- Ba-doped, O-deficient tetragonal ZrO₂ (P42/nmc) with Ba on 6.25% of cation sites and compensating vacancies on 3.12% of O sites, fully relaxed, single Zr₃₀Ba₂O₆₂ SQS: PBEsol (remark: not checked against measurements; the tetragonal cell is distorted, and is tetragonal only on average) shortest edge length of the pseudo-cubic unit cell 5.112 Å, pseudocubic lattice parameter bpc, with apc ≤ bpc ≤ cpc 5.129 Å, largest pseudocubic lattice parameter 5.204 Å
- tetragonal (P42/nmc) Hf0.5Zr0.5O2 with Ge on 6.25% of the cation sites, clamped to the polar phase's (001) plane at +1% biaxial strain, in its own lowest orientation, one quasi-random Hf15Zr15Ge2O64 cell: LDA (remark: not checked against measurements; the tetragonal cell is distorted, and is tetragonal only on average) shortest edge length of the pseudo-cubic unit cell 4.991 Å, pseudocubic lattice parameter bpc, with apc ≤ bpc ≤ cpc 5.027 Å, largest pseudocubic lattice parameter 5.266 Å